Simulation summary

formula  space group  functional  remark  atomic volume [Å3/atom]
BaAuSbTe3  P21/m  GGA-PBEsol  -  32.1
intermetallic La<sub>5</sub>Ag<sub>4</sub>  C2/m  PET-OMat-S (machine-learned potential)  -  30.3
Ba<sub>2</sub>YO<sub>3</sub>F  P4/nmm  HSE  -  18.6
Li8ZnCdN4  P2/m  r²SCAN  -  10.6
Rb<sub>2</sub>NaRhCl<sub>6</sub> (rubidium sodium rhodium chloride)  P-3m1  GGA-PBEsol  -  27.7
K<sub>2</sub>Na<sub>2</sub>ThO<sub>4</sub> (potassium sodium thorium oxide)  C2/m  HSE  -  18.6
CsRb4CuSb2  R-3m  SevenNet-0 (machine-learned potential)  -  42.2
Fe2Pd8Al  C2/m  MACE-MPA-0 (machine-learned potential)  -  14.8
ordered W<sub>1.5</sub>Mo<sub>1.5</sub>Al  Pmm2  HSE  -  15.1
GaAl4As2Sb3  I-4m2  GGA-PBEsol  -  26.5
intermetallic RhPt<sub>2</sub>Zn<sub>3</sub>  P4/mmm  GGA-PBEsol  -  13.6
PtCo<sub>3</sub>Ge<sub>4</sub> (platinum cobalt germanide)  Pm  PET-OMat-S (machine-learned potential)  -  14.2
Ca<sub>6</sub>AlFeO<sub>2</sub> (calcium aluminum iron oxide)  Fm-3m  DFT-LDA  doubtful  20.5
intermetallic La<sub>4</sub>AgAl  P4/mmm  GGA-PBEsol  -  28.3
Zn<sub>2</sub>HfSiO<sub>6</sub>  R3  r²SCAN  -  9.9
intermetallic Co<sub>2</sub>Pt<sub>2</sub>Ni<sub>3</sub>  R-3m  EAM (force field)  -  12.0